Relaxed structures from a DFT study of aniline adsorbed on AlN(10-10), with one OH on each top Al and one H on each top N

They can include metastable forms and reference structures, such as a clean host or a free molecule. Learned potentials proposed many of the starting structures, and made any amorphous part.

A slab (Al48C6H31N49O12), relaxed in r2SCAN+rVV10 with the first 66 atoms held:
146
Lattice="10.556 0 0 -4.6852 8.7729 0 0 0 34" pbc="T T F"
H 3.759 1.331 5
H 6.495 2.793 5.001
H -1.322 4.256 5
H 1.415 5.717 5.001
H 4.154 7.18 5
H -3.665 8.642 5.001
O 1.744 0.235 5.521
O 4.482 1.697 5.521
O 7.219 3.159 5.521
O -0.599 4.622 5.521
O 2.139 6.083 5.521
O 4.877 7.546 5.521
H 8.129 1.276 6.295
H 0.311 2.738 6.295
H 3.049 4.2 6.295
H 5.787 5.662 6.295
H -2.032 7.125 6.295
H 0.706 8.587 6.295
Al 1.382 0.71 7.15
N 8.305 0.917 7.241
Al 4.12 2.172 7.15
N 0.487 2.38 7.241
Al 6.857 3.634 7.15
N 3.225 3.842 7.241
Al -0.961 5.096 7.15
N 5.963 5.304 7.241
Al 1.777 6.558 7.15
N -1.856 6.766 7.241
Al 4.515 8.021 7.15
N 0.882 8.228 7.241
Al 6.636 0.75 8.088
N 3.014 0.944 8.072
Al -1.182 2.212 8.088
N 5.751 2.406 8.072
Al 1.556 3.675 8.088
N 8.489 3.868 8.072
Al 4.293 5.137 8.088
N 0.671 5.33 8.072
Al -3.525 6.599 8.088
N 3.409 6.792 8.072
Al -0.787 8.061 8.088
N -4.409 8.254 8.072
N 6.924 0.212 9.869
Al 2.738 1.462 9.861
N -0.894 1.675 9.868
Al 5.475 2.924 9.861
N 1.844 3.137 9.868
Al -2.343 4.386 9.861
N 4.582 4.599 9.869
Al 0.395 5.848 9.861
N -3.237 6.061 9.869
Al 3.133 7.31 9.861
N -0.499 7.523 9.869
Al -4.685 8.772 9.861
Al 5.278 0.001 10.768
N 1.645 0.212 10.762
Al 8.015 1.463 10.768
N 4.383 1.675 10.762
Al 0.197 2.925 10.768
N 7.121 3.137 10.762
Al 2.935 4.387 10.768
N -0.697 4.599 10.762
Al 5.673 5.849 10.768
N 2.041 6.061 10.762
Al -2.145 7.311 10.768
N 4.778 7.523 10.762
Al 4.501 8.044 12.549
Al 1.37 0.732 12.553
N 8.294 0.944 12.553
Al 4.104 2.192 12.553
N 0.479 2.408 12.559
Al 6.844 3.657 12.55
N 3.207 3.866 12.559
Al -0.973 5.119 12.554
N 5.951 5.33 12.551
Al 1.761 6.579 12.553
N -1.863 6.795 12.561
N 0.865 8.253 12.561
Al 6.647 0.732 13.45
N 5.752 2.405 13.447
N -2.064 3.867 13.45
Al 4.304 5.118 13.448
Al -3.515 6.58 13.45
N 3.41 6.792 13.445
N -4.408 8.255 13.448
N 3.014 0.944 13.463
Al -1.17 2.194 13.452
Al 1.566 3.656 13.471
N 0.67 5.332 13.462
Al -0.776 8.041 13.477
Al -0.01 0.019 15.227
N 6.928 0.215 15.23
Al 2.726 1.484 15.244
N -0.892 1.673 15.234
Al 5.465 2.946 15.225
Al -2.354 4.41 15.228
N 4.582 4.6 15.226
Al 0.383 5.869 15.245
N 7.315 6.061 15.227
Al 3.124 7.332 15.222
N 1.839 3.139 15.27
N -0.5 7.527 15.285
N 1.655 0.192 16.088
Al 8.029 1.441 16.149
N 4.399 1.653 16.082
N 7.137 3.111 16.071
N -0.686 4.577 16.088
N 2.059 6.039 16.079
N 4.793 7.495 16.07
Al 0.192 2.9 16.177
Al 2.96 4.369 16.172
Al 5.683 5.822 16.152
Al -2.158 7.281 16.183
Al 0.62 8.764 16.178
H 1.447 0.532 17.034
H 4.213 2.017 17.025
H 6.937 3.454 17.018
H -0.904 4.92 17.032
H 1.883 6.39 17.026
H 4.598 7.834 17.018
O 8.21 0.864 17.782
O 0.275 2.276 17.793
O 3.279 3.867 17.799
O 5.869 5.249 17.782
O -2.114 6.631 17.776
O 1.007 8.329 17.823
H 1.838 8.733 18.127
H 4.067 4.266 18.196
H 6.636 5.634 18.23
H 8.941 1.263 18.271
H 0.633 2.796 18.519
H -1.643 6.973 18.564
H 1.528 5.939 19.225
H 0.098 7.821 19.436
H 2.098 3.663 19.919
C 0.887 5.415 19.925
N -0.598 7.335 20.004
C 1.206 4.125 20.33
C -0.237 6.062 20.448
H -1.041 7.921 20.694
C 0.406 3.452 21.248
C -1.037 5.382 21.372
H 0.657 2.446 21.562
C -0.716 4.092 21.765
H -1.92 5.87 21.77
H -1.35 3.581 22.479

A slab (Al48C6H31N49O12), relaxed in r2SCAN+rVV10 with the first 66 atoms held:
146
Lattice="10.556 0 0 -4.6852 8.7729 0 0 0 34" pbc="T T F"
H 3.759 1.331 5
H 6.495 2.793 5.001
H -1.322 4.256 5
H 1.415 5.717 5.001
H 4.154 7.18 5
H -3.665 8.642 5.001
O 1.744 0.235 5.521
O 4.482 1.697 5.521
O 7.219 3.159 5.521
O -0.599 4.622 5.521
O 2.139 6.083 5.521
O 4.877 7.546 5.521
H 8.129 1.276 6.295
H 0.311 2.738 6.295
H 3.049 4.2 6.295
H 5.787 5.662 6.295
H -2.032 7.125 6.295
H 0.706 8.587 6.295
Al 1.382 0.71 7.15
N 8.305 0.917 7.241
Al 4.12 2.172 7.15
N 0.487 2.38 7.241
Al 6.857 3.634 7.15
N 3.225 3.842 7.241
Al -0.961 5.096 7.15
N 5.963 5.304 7.241
Al 1.777 6.558 7.15
N -1.856 6.766 7.241
Al 4.515 8.021 7.15
N 0.882 8.228 7.241
Al 6.636 0.75 8.088
N 3.014 0.944 8.072
Al -1.182 2.212 8.088
N 5.751 2.406 8.072
Al 1.556 3.675 8.088
N 8.489 3.868 8.072
Al 4.293 5.137 8.088
N 0.671 5.33 8.072
Al -3.525 6.599 8.088
N 3.409 6.792 8.072
Al -0.787 8.061 8.088
N -4.409 8.254 8.072
N 6.924 0.212 9.869
Al 2.738 1.462 9.861
N -0.894 1.675 9.868
Al 5.475 2.924 9.861
N 1.844 3.137 9.868
Al -2.343 4.386 9.861
N 4.582 4.599 9.869
Al 0.395 5.848 9.861
N -3.237 6.061 9.869
Al 3.133 7.31 9.861
N -0.499 7.523 9.869
Al -4.685 8.772 9.861
Al 5.278 0.001 10.768
N 1.645 0.212 10.762
Al 8.015 1.463 10.768
N 4.383 1.675 10.762
Al 0.197 2.925 10.768
N 7.121 3.137 10.762
Al 2.935 4.387 10.768
N -0.697 4.599 10.762
Al 5.673 5.849 10.768
N 2.041 6.061 10.762
Al -2.145 7.311 10.768
N 4.778 7.523 10.762
Al 1.368 0.73 12.551
N 8.291 0.943 12.555
Al 4.107 2.194 12.552
N 0.474 2.405 12.557
Al 6.843 3.656 12.553
N 3.212 3.867 12.557
Al -0.974 5.118 12.553
N 5.952 5.331 12.559
Al 1.762 6.579 12.551
N -1.869 6.791 12.56
Al 4.501 8.041 12.551
N 0.869 8.254 12.556
N 3.016 0.943 13.449
N 3.408 6.791 13.449
N 6.149 8.249 13.448
Al 6.645 0.732 13.456
Al 9.381 2.195 13.454
N 5.752 2.406 13.455
Al 1.566 3.655 13.459
N -2.067 3.871 13.455
Al 4.304 5.117 13.456
N 0.671 5.329 13.454
Al -3.512 6.576 13.466
Al -0.776 8.041 13.457
Al -0.013 0.025 15.222
N 6.918 0.212 15.242
Al 2.726 1.482 15.228
N 9.654 1.673 15.233
Al 5.464 2.944 15.237
N 1.843 3.137 15.246
Al -2.349 4.399 15.241
N 4.583 4.6 15.241
Al 0.385 5.865 15.235
Al 3.117 7.332 15.225
N -0.499 7.521 15.244
N 7.32 6.057 15.269
N 1.657 0.188 16.064
N 4.395 1.648 16.08
N 7.133 3.111 16.082
N -0.674 4.564 16.087
N 2.057 6.036 16.078
N 4.788 7.51 16.067
Al 8.024 1.436 16.166
Al 0.207 2.884 16.166
Al 2.946 4.362 16.169
Al 5.664 5.835 16.163
Al -2.134 7.301 16.167
Al 0.6 8.751 16.164
H 1.45 0.551 17.004
H 4.187 1.999 17.023
H 7.012 3.432 17.049
H -0.873 4.875 17.043
H 1.862 6.378 17.026
H 4.581 7.86 17.009
O 0.374 2.187 17.736
O 8.175 0.851 17.795
O 3.195 3.82 17.795
O 5.757 5.332 17.829
O -1.871 6.843 17.829
O 0.788 8.186 17.8
H -1.12 7.29 18.245
H 8.873 1.258 18.324
H 3.923 4.257 18.253
H 1.515 8.582 18.297
H 6.199 5.918 18.447
H 0.812 2.643 18.462
H -2.268 5.214 18.815
N 8.221 4.239 19.101
H 7.289 3.953 19.353
H 0.049 5.36 19.4
C -1.308 3.76 19.895
C -0.072 4.421 19.932
H 8.151 2.046 20.592
C 9.106 2.562 20.607
C 0.997 3.873 20.628
H 1.949 4.39 20.625
C -0.376 2.027 21.302
C 0.858 2.668 21.311
H -0.506 1.095 21.84
H 1.696 2.242 21.849

A slab (Al48C6H31N49O12), relaxed in r2SCAN+rVV10 with the first 66 atoms held:
146
Lattice="10.556 0 0 -4.6852 8.7729 0 0 0 34" pbc="T T F"
H 3.759 1.331 5
H 6.495 2.793 5.001
H -1.322 4.256 5
H 1.415 5.717 5.001
H 4.154 7.18 5
H -3.665 8.642 5.001
O 1.744 0.235 5.521
O 4.482 1.697 5.521
O 7.219 3.159 5.521
O -0.599 4.622 5.521
O 2.139 6.083 5.521
O 4.877 7.546 5.521
H 8.129 1.276 6.295
H 0.311 2.738 6.295
H 3.049 4.2 6.295
H 5.787 5.662 6.295
H -2.032 7.125 6.295
H 0.706 8.587 6.295
Al 1.382 0.71 7.15
N 8.305 0.917 7.241
Al 4.12 2.172 7.15
N 0.487 2.38 7.241
Al 6.857 3.634 7.15
N 3.225 3.842 7.241
Al -0.961 5.096 7.15
N 5.963 5.304 7.241
Al 1.777 6.558 7.15
N -1.856 6.766 7.241
Al 4.515 8.021 7.15
N 0.882 8.228 7.241
Al 6.636 0.75 8.088
N 3.014 0.944 8.072
Al -1.182 2.212 8.088
N 5.751 2.406 8.072
Al 1.556 3.675 8.088
N 8.489 3.868 8.072
Al 4.293 5.137 8.088
N 0.671 5.33 8.072
Al -3.525 6.599 8.088
N 3.409 6.792 8.072
Al -0.787 8.061 8.088
N -4.409 8.254 8.072
N 6.924 0.212 9.869
Al 2.738 1.462 9.861
N -0.894 1.675 9.868
Al 5.475 2.924 9.861
N 1.844 3.137 9.868
Al -2.343 4.386 9.861
N 4.582 4.599 9.869
Al 0.395 5.848 9.861
N -3.237 6.061 9.869
Al 3.133 7.31 9.861
N -0.499 7.523 9.869
Al -4.685 8.772 9.861
Al 5.278 0.001 10.768
N 1.645 0.212 10.762
Al 8.015 1.463 10.768
N 4.383 1.675 10.762
Al 0.197 2.925 10.768
N 7.121 3.137 10.762
Al 2.935 4.387 10.768
N -0.697 4.599 10.762
Al 5.673 5.849 10.768
N 2.041 6.061 10.762
Al -2.145 7.311 10.768
N 4.778 7.523 10.762
Al 1.764 6.581 12.55
Al 1.366 0.731 12.553
N 8.297 0.946 12.561
Al 4.107 2.195 12.551
N 0.47 2.404 12.561
Al 6.846 3.656 12.553
N 3.214 3.868 12.554
Al -0.976 5.116 12.553
N 5.954 5.332 12.559
N -1.872 6.79 12.559
Al 4.503 8.043 12.553
N 0.87 8.254 12.551
N 3.015 0.943 13.447
N 0.672 5.329 13.446
N 3.411 6.79 13.448
Al -0.776 8.042 13.449
Al 6.646 0.731 13.451
Al -1.171 2.192 13.476
N 5.753 2.406 13.45
Al 1.567 3.656 13.451
N 8.489 3.867 13.461
Al 4.306 5.117 13.454
Al -3.514 6.579 13.469
N -4.409 8.256 13.462
Al 10.544 0.02 15.244
N 6.921 0.209 15.228
Al 2.729 1.484 15.225
Al 5.468 2.943 15.231
N 1.848 3.139 15.232
Al 8.201 4.404 15.243
N 4.584 4.599 15.238
Al 0.385 5.87 15.223
Al 3.122 7.331 15.226
N -0.498 7.523 15.228
N -0.895 1.678 15.283
N 7.317 6.061 15.267
N 1.662 0.192 16.081
N 4.399 1.646 16.072
N 7.136 3.108 16.091
N -0.682 4.577 16.079
N 2.056 6.034 16.071
N 4.79 7.497 16.084
Al 8.006 1.425 16.187
Al 0.224 2.915 16.178
Al 2.949 4.365 16.153
Al 5.674 5.824 16.178
Al -2.123 7.295 16.166
Al 0.603 8.745 16.153
H 1.489 0.532 17.033
H 4.205 1.983 17.022
H 6.922 3.449 17.036
H -0.872 4.945 17.018
H 1.855 6.379 17.017
H 4.569 7.846 17.025
O 8.073 0.757 17.774
O 0.591 2.489 17.829
O 3.133 3.795 17.785
O 5.766 5.201 17.791
O -1.832 6.794 17.799
O 0.781 8.169 17.783
H 1.426 2.877 18.142
H -1.057 7.198 18.213
H 1.541 8.557 18.239
H 3.87 4.173 18.281
H 6.408 5.483 18.449
H 8.48 1.164 18.568
H -1.223 4.474 19.257
H -0.466 2.223 19.431
N 9.297 1.923 19.999
C -1.983 4.238 19.994
H -2.729 6.233 20.052
C 8.483 2.939 20.501
C 7.72 5.232 20.456
H 9.534 1.202 20.663
C 6.757 4.95 21.419
C 7.514 2.659 21.471
H 6.092 5.726 21.776
H 7.428 1.649 21.861
C 6.664 3.656 21.922
H 5.92 3.419 22.674

A slab (Al48C6H31N49O12), relaxed in r2SCAN+rVV10 with the first 66 atoms held:
146
Lattice="10.556 0 0 -4.6852 8.7729 0 0 0 34" pbc="T T F"
H 3.759 1.331 5
H 6.495 2.793 5.001
H -1.322 4.256 5
H 1.415 5.717 5.001
H 4.154 7.18 5
H -3.665 8.642 5.001
O 1.744 0.235 5.521
O 4.482 1.697 5.521
O 7.219 3.159 5.521
O -0.599 4.622 5.521
O 2.139 6.083 5.521
O 4.877 7.546 5.521
H 8.129 1.276 6.295
H 0.311 2.738 6.295
H 3.049 4.2 6.295
H 5.787 5.662 6.295
H -2.032 7.125 6.295
H 0.706 8.587 6.295
Al 1.382 0.71 7.15
N 8.305 0.917 7.241
Al 4.12 2.172 7.15
N 0.487 2.38 7.241
Al 6.857 3.634 7.15
N 3.225 3.842 7.241
Al -0.961 5.096 7.15
N 5.963 5.304 7.241
Al 1.777 6.558 7.15
N -1.856 6.766 7.241
Al 4.515 8.021 7.15
N 0.882 8.228 7.241
Al 6.636 0.75 8.088
N 3.014 0.944 8.072
Al -1.182 2.212 8.088
N 5.751 2.406 8.072
Al 1.556 3.675 8.088
N 8.489 3.868 8.072
Al 4.293 5.137 8.088
N 0.671 5.33 8.072
Al -3.525 6.599 8.088
N 3.409 6.792 8.072
Al -0.787 8.061 8.088
N -4.409 8.254 8.072
N 6.924 0.212 9.869
Al 2.738 1.462 9.861
N -0.894 1.675 9.868
Al 5.475 2.924 9.861
N 1.844 3.137 9.868
Al -2.343 4.386 9.861
N 4.582 4.599 9.869
Al 0.395 5.848 9.861
N -3.237 6.061 9.869
Al 3.133 7.31 9.861
N -0.499 7.523 9.869
Al -4.685 8.772 9.861
Al 5.278 0.001 10.768
N 1.645 0.212 10.762
Al 8.015 1.463 10.768
N 4.383 1.675 10.762
Al 0.197 2.925 10.768
N 7.121 3.137 10.762
Al 2.935 4.387 10.768
N -0.697 4.599 10.762
Al 5.673 5.849 10.768
N 2.041 6.061 10.762
Al -2.145 7.311 10.768
N 4.778 7.523 10.762
Al 1.367 0.731 12.554
N 8.294 0.945 12.561
Al 4.104 2.194 12.55
N 0.473 2.405 12.561
Al 6.845 3.655 12.552
N 3.213 3.869 12.556
Al -0.974 5.117 12.551
N 5.952 5.33 12.558
Al 1.764 6.58 12.552
N -1.869 6.792 12.556
Al 4.5 8.043 12.554
N 0.868 8.252 12.553
N 5.75 2.405 13.446
Al 6.643 0.728 13.452
N 3.014 0.943 13.452
Al -1.169 2.19 13.471
Al 1.568 3.656 13.456
N -2.063 3.865 13.451
Al 4.305 5.119 13.456
N 0.672 5.33 13.45
Al -3.514 6.583 13.456
N 3.41 6.791 13.455
Al -0.777 8.042 13.456
N 6.144 8.256 13.457
Al 10.544 0.014 15.244
N 6.913 0.207 15.231
Al 2.728 1.484 15.232
Al 5.464 2.942 15.224
N 1.85 3.142 15.239
Al -2.352 4.409 15.226
N 4.584 4.6 15.244
Al 0.384 5.87 15.229
N -3.233 6.065 15.243
Al 3.122 7.333 15.237
N -0.503 7.522 15.241
N -0.894 1.673 15.276
N 1.662 0.19 16.075
N 4.401 1.648 16.079
N 7.135 3.116 16.06
N -0.684 4.576 16.075
N 2.053 6.036 16.079
N 4.792 7.49 16.091
Al 8.002 1.438 16.162
Al 0.221 2.909 16.181
Al 2.948 4.369 16.16
Al 5.69 5.823 16.16
Al -2.135 7.292 16.163
Al 0.601 8.744 16.171
H 1.443 0.505 17.028
H 4.207 1.991 17.026
H 6.927 3.449 17.008
H -0.872 4.911 17.026
H 1.855 6.378 17.026
H 4.614 7.827 17.046
O 7.991 0.82 17.761
O 0.548 2.476 17.827
O 3.16 3.827 17.8
O 5.952 5.232 17.778
O -1.935 6.758 17.814
O 0.714 8.132 17.794
H 1.322 2.921 18.201
H 6.753 5.545 18.215
H -1.14 7.108 18.243
H 3.89 4.2 18.305
H 1.432 8.493 18.33
H 8.491 1.108 18.529
H -3.618 7.607 19.12
N -4.18 8.443 19.181
H 1.045 0.516 19.279
H 4.789 6.344 19.497
C 5.197 8.414 19.905
C 4.418 7.25 19.965
C 9.394 0.809 20.51
H -0.56 1.712 20.479
H 2.583 6.363 20.601
C 3.175 7.272 20.577
C 8.145 0.815 21.12
C 2.677 8.439 21.151
H 7.784 1.73 21.576
H 1.704 8.449 21.623
